At the DFT-r2SCAN level, CsThCo₄Ge₄ [P4/mmm, #123] shows a ρ of 7.22 g/cm3, a formation energy with respect to competing phases of 110 meV/atom, a cohesive energy per atom of 4.35 eV atom⁻¹ and a D(E_F) of 0.37 per eV per atom. At the r2SCAN+rVV10 level, Sr₄Sc₇HfZr₄AsS₂₃ [P1, #1] shows a V/N of 24.9 Å³ per atom. At the DFT-PBEsol level, a CsCl-type FeSi(110) slab (treated as non-magnetic) shows a γ_surf of 1.99 J m⁻². At the DFT-r2SCAN level, TiTaN₂ [R3m, #160] shows a V/N of 10.2 Å³ per atom. At the DFT-r2SCAN level, Pd₂InAl [P6₃/mmc, #194] shows a modulus of elasticity in shear of 48 GPa and an E-modulus of 128 GPa. According to DFT-r2SCAN, zircon-type YVO₄ has an equilibrium crystal shape (ECS) elongation of 1.72, a flatness of the Wulff construction of 1, a fraction of the Wulff shape covered by the predominant {hkl} family of 65 %, a weighted surface energy of the Wulff shape of 0.79 J m⁻², a formation energy E_f of 5 nm NPs of -3.201 eV atom⁻¹ and an equilibrium morphology sphericity of 0.84. According to RPBE, a Pt₂GeSi(001) slab [P2₁/m, #11] (slab: large) has a ΔE_H (RPBE) of 0.02 eV, an energy of adsorption of CO (GGA-RPBE) of -0.60 eV and a DFT-RPBE adsorption energy of atomic hydrogen minus that of CO of 0.62 eV. According to DFT-r2SCAN, a Cs₈(NO₂)(N₃)₇(011) slab [Pmm2, #25] has a γ_surf of 0.15 J m⁻².